CoFe [#74], (001) face, 11.9 Å thick film
functional: LDA
work function: 4.87 eV

HfVGe, slab cut parallel to the (001) plane, with a thickness of about 7 Å, orientation given in the ordered crystal's own axes
functional: MS2
work function: 3.26 eV

TiTaC$_2$ [#123], (110) face, 13.3 Å thick film
functional: PBE
work function: 3.79 eV

B2 AlPd [Pm-3m], (110) surface, 6.5 Å film
functional: PBEsol
work function: 4.77 eV

RuO2 [P42/mnm], (001) surface, 7.7 Å film
functional: PBE
work function: 4.39 eV
experiment: RuO2 (tetragonal, P42/mnm): work function 5.2 eV

TiVGeSi$_3$ [#5], (100) face, 4.2 Å thick film
functional: PBE
work function: 4.48 eV

B2 MgSc, (110) face, 12.6 Å thick film
functional: RPBE
work function: 3.72 eV

NiPt, slab cut parallel to the (110) plane, approx. thickness: 12 Å, orientation: {100} (parent cubic basis)
functional: PBE
work function: 5.27 eV

PtNiSi$_2$ [#31], (100) face, 10.6 Å thick film
functional: PBEsol
work function: 4.95 eV

Re$_2$Ni$_4$GaAl [#12], (100) face, 3.5 Å thick film
functional: r2SCAN
work function: 4.70 eV

α-scandium, (10$\bar{1}$1) face, 5.0 Å thick film
functional: PBEsol
work function: 3.37 eV
experiment: Sc (hcp, P63/mmc): work function 3.5 eV

TaAsP, slab cut parallel to the (100) plane, around 12 Å in thickness, indices relative to the ordered structure's axes, outermost As exchanged for Si
functional: PBEsol
work function: 4.49 eV

SbNbSe$_4$ [#10], 2D form, 2-layer slab
functional: PBE+D3(BJ)
work function: 5.23 eV

orthorhombic NbWTe4 [No. 31], freestanding sheet, 1-layer-thick film
functional: PBE+D3(BJ)
work function: 4.69 eV

HfIr$_3$, slab cut parallel to the (111) plane, approximately 9 Å thick
functional: r2SCAN
work function: 4.80 eV

YTiGe [#129], (100) face, 6.0 Å thick film
functional: PBEsol
work function: 3.64 eV

Th2SiGe [Pmc21], (010) surface, 17.6 Å film
functional: PBEsol
work function: 3.47 eV

BaCuCoAs2 [I-4m2], (100) surface, 8.3 Å film
functional: PW91
work function: 3.47 eV

GeSe2 [P-3m1], sheet, 4 layers
functional: PBE
work function: 5.55 eV

Si$_7$C, 2D form
functional: PBEsol
remark: doubtful
work function: 4.74 eV

TiSnSe [#156], (11$\bar{2}$0) face, 5.0 Å thick film
functional: PBE
work function: 4.02 eV

scandium monoselenide, slab cut parallel to the (110) plane, ~12 Å thick, outermost Se replaced by Te
functional: PBEsol
work function: 3.40 eV

SbNbS$_4$ [#10], 2D form, 3-layer slab
functional: LDA
work function: 5.82 eV

PdNiSi2 [Pmn21], (100) surface, 6.8 Å film
functional: r2SCAN
work function: 4.68 eV